First-principles data

According to LDA on r2SCAN+rVV10 geometries, (001)-oriented polar orthorhombic Hf0.5Zr0.5O2 (space group Pca2_1) between short-circuited (110)-oriented tungsten electrodes (N = 8 cation planes, ordered alloy, bcc W electrodes strained to the film, abrupt, single domain, P zero in cubic fluorite, top interface with a complete Ta outermost cation layer and 1/2 added O per outermost cation, P pointing toward the bottom interface) (remark: not checked against measurements) has an out-of-plane electric field in the film (negative if it opposes the polarization) of -0.2 MV/cm.